{"formula": "low-density amorphous InGaZnO4 (4.75 g/cm³)", "case": "O atom (bonded to 3 Ga at 1.84 to 1.92 Å), defect-free, quenched sample 7", "xc": "LAK on r²SCAN geometries", "remark": "such values missed their lab check; a learned potential made the glass", "¹⁷O quadrupolar coupling constant C_Q [MHz]": 5.22}